First-principles data

PBE gives the manganese copper phosphide MnCu2P2 [#115] a formation energy from the elements of -0.06 eV/atom.